Computed values

At the HISS+SOC level, the (0001) surface plane of trigonal YF3 (yttrium fluoride) [P-3c1, #165] (thickness t = 6.9 Å) shows an electron affinity of 1.1 eV. At the optPBE-vdW level, the (10-10) surface of Zr6SiSb2 [P-62m] (13.0 Å film) shows a work function of 3.9 eV.